Calculated properties

SbNO in I212121 by r²SCANh -> calculated band gap 2.39 eV
orthorhombic diantimony triselenide by HSE06 hybrid DFT -> calculated band gap 1.38 eV; vs observed: band gap = 1.2 eV (orthorhombic, 0 K, approximate)